Ti<sub>3</sub>Sn (Pm-3m), lattice fixed to that of Sc<sub>3</sub>Sn by TM → density of states within about 0.2 eV of the Fermi level 2.092 states/eV per atom, mean Fermi velocity 1.491 10⁵ m/s, spin polarisation near the Fermi level -5.09 %, largest spin moment on one atom 0.413 μB
Ta<sub>2</sub>Zn<sub>2</sub>C (R-3m), lattice fixed to that of Ta<sub>2</sub>Au<sub>2</sub>C by DFT (PBEsol) → density of states within about 0.2 eV of the Fermi level 0.459 states/eV per atom, elastic constant C11 208.7 GPa, elastic constant C12 85.73 GPa, elastic constant C13 55.47 GPa, elastic constant C33 160.6 GPa, elastic constant C44 5.73 GPa
Rh<sub>8</sub>Au (I4/mmm), (001)-plane biaxial strain: -3%, cell clamped out of plane by DFT (r2SCAN) → density of states within about 0.2 eV of the Fermi level 1.400 states/eV per atom, mean in-plane stress, positive in tension -21.12 GPa
La<sub>4</sub>Ru<sub>4</sub>AlGa (C2), (100) plane strained biaxially by -1.2% by TASK → density of states within about 0.2 eV of the Fermi level 0.433 states/eV per atom
RhPtCu<sub>2</sub>Al<sub>2</sub> (Fmm2) by BLYP → density of states within about 0.2 eV of the Fermi level 0.505 states/eV per atom
CuZnTe<sub>2</sub> (P3m1) by DFT (PBEsol) → density of states within about 0.2 eV of the Fermi level 0.486 states/eV per atom, mean Fermi velocity 4.829 10⁵ m/s
Mg2ZnSb2 (Ibam) by DFT (r2SCAN) → density of states within about 0.2 eV of the Fermi level 0.120 states/eV per atom
MoPt2 (Immm), -1% biaxial strain in the (010) plane by hybrid DFT (HSE06) → density of states within about 0.2 eV of the Fermi level 0.479 states/eV per atom, mean Fermi velocity 6.653 10⁵ m/s, energy relative to the unstrained cell 4.087 meV/atom, mean in-plane stress, positive in tension -4.664 GPa
orthorhombic TaNi<sub>3</sub>, (001)-plane biaxial strain: -1.5%, cell clamped out of plane by DFT (r2SCAN) → density of states within about 0.2 eV of the Fermi level 0.567 states/eV per atom, energy relative to the unstrained cell 10.01 meV/atom, mean in-plane stress, positive in tension -8.902 GPa
Sc<sub>4</sub>CoCu<sub>3</sub> (P4/mmm), (001) plane strained biaxially by -3.6% by DFT (r2SCAN) → density of states within about 0.2 eV of the Fermi level 0.633 states/eV per atom, spin polarisation near the Fermi level -0.08 %, orbital moment of the most magnetic element 0.030 μB, mean in-plane stress, positive in tension -4.872 GPa
FeTi<sub>2</sub>Si<sub>2</sub> (P4/mbm), (100) plane strained biaxially by +0.5% by BEEF-vdW → density of states within about 0.2 eV of the Fermi level 0.564 states/eV per atom, spin polarisation near the Fermi level -4.24 %, largest spin moment on one atom 1.044 μB
Nb<sub>3</sub>W<sub>2</sub>Mo<sub>4</sub> (P-3m1) by r2SCAN-L (remark: doubtful) → density of states within about 0.2 eV of the Fermi level 0.543 states/eV per atom
Ni<sub>5</sub>Ga<sub>3</sub> (Cmmm) by DFT (LDA) → density of states within about 0.2 eV of the Fermi level 0.484 states/eV per atom
LaCoGe<sub>3</sub> (I4mm), (001) plane strained biaxially by +1% by DFT (PBEsol) → density of states within about 0.2 eV of the Fermi level 0.393 states/eV per atom, energy relative to the unstrained cell 2.256 meV/atom, mean in-plane stress, positive in tension 2.006 GPa
Sr<sub>2</sub>CdAg<sub>4</sub>Ga<sub>3</sub> (P-4m2) by vdW-DF2 → density of states within about 0.2 eV of the Fermi level 0.529 states/eV per atom
ZrIr2Co (P4/mmm), -2.4% biaxial strain in the (100) plane by HISS+SOC → density of states within about 0.2 eV of the Fermi level 0.490 states/eV per atom, mean Fermi velocity 5.219 10⁵ m/s, energy relative to the unstrained cell 22.00 meV/atom, mean in-plane stress, positive in tension -10.22 GPa
TaW<sub>2</sub> (Fd-3m) by WC → density of states within about 0.2 eV of the Fermi level 0.940 states/eV per atom
Ti<sub>4</sub>AuAsP<sub>2</sub> (P-6m2) by DFT (r2SCAN) → density of states within about 0.2 eV of the Fermi level 0.805 states/eV per atom
FePd<sub>4</sub>Ni<sub>4</sub> (I4/mmm), (110) plane strained biaxially by +3% by WC → density of states within about 0.2 eV of the Fermi level 1.095 states/eV per atom, spin polarisation near the Fermi level -68.82 %, largest spin moment on one atom 3.183 μB
Ce<sub>2</sub>PtRh<sub>5</sub>B<sub>2</sub> (I4/mmm) by PBEsol+SOC → density of states within about 0.2 eV of the Fermi level 1.735 states/eV per atom, largest spin moment on one atom 0.396 μB, largest orbital moment on one atom, in size 0.489 μB
Rh<sub>4</sub>CuAl<sub>3</sub> (R-3m), -0.5% uniaxial deformation along [1-100] by DFT (r2SCAN) → density of states within about 0.2 eV of the Fermi level 0.345 states/eV per atom, energy relative to the unstrained cell 0.276 meV/atom, uniaxial stress, positive in tension -1.462 GPa
V3MoC4 (P4/mmm) by r2SCAN+rVV10 → density of states within about 0.2 eV of the Fermi level 0.532 states/eV per atom
SrMg<sub>2</sub>Au<sub>2</sub>In<sub>2</sub> (R-3m) by hybrid DFT (HSE06) → density of states within about 0.2 eV of the Fermi level 0.337 states/eV per atom
Sc<sub>5</sub>Al<sub>3</sub> (P4/mmm) by AM05 → density of states within about 0.2 eV of the Fermi level 0.821 states/eV per atom
Nb<sub>2</sub>AlMo (Fm-3m) by LDA+SOC → density of states within about 0.2 eV of the Fermi level 1.067 states/eV per atom, mean Fermi velocity 3.014 10⁵ m/s
Pd<sub>8</sub>Mn (I4/mmm) by HSE03 → density of states within about 0.2 eV of the Fermi level 0.485 states/eV per atom, spin polarisation near the Fermi level -60.49 %, largest spin moment on one atom 4.435 μB
Ga5As4Sb (R-3m), on the lattice of In5As4Sb by hybrid DFT (HSE06) (remark: doubtful) → density of states within about 0.2 eV of the Fermi level 0.355 states/eV per atom
Ti<sub>2</sub>Cu<sub>3</sub> (I4/mmm), (001)-plane biaxial strain: +1%, cell clamped out of plane by hybrid DFT (HSE06) → density of states within about 0.2 eV of the Fermi level 0.414 states/eV per atom, spin polarisation near the Fermi level -8.79 %
ordered PbGe<sub>0.75</sub>Sn<sub>0.25</sub> (Amm2), at a pressure of 1 GPa by LAK → density of states within about 0.2 eV of the Fermi level 0.210 states/eV per atom
Cu2TlSe2 (I4/mmm) by DFT (LDA) → density of states within about 0.2 eV of the Fermi level 0.462 states/eV per atom
CaRhFeAsP (Imm2) by WC → density of states within about 0.2 eV of the Fermi level 0.459 states/eV per atom
Pd2CuAuZn (Cmcm), on the lattice of Pd2AgAuZn by vdW-DF-C09 → density of states within about 0.2 eV of the Fermi level 0.300 states/eV per atom